At the DFT-PBE level, tetragonal K2SnCl6 ((001) plane strained biaxially by +1.2%) shows an energy relative to the unstrained cell of 0.321 meV/atom and a mean in-plane stress, positive in tension of 0.139 GPa.
At the DFT-r2SCAN level, Zn2SnGeO6 [R3] ((0001) plane strained biaxially by +1.5%) (remark: doubtful: it includes the strain energy of another functional's geometry) shows an energy relative to the unstrained cell of 17.19 meV/atom.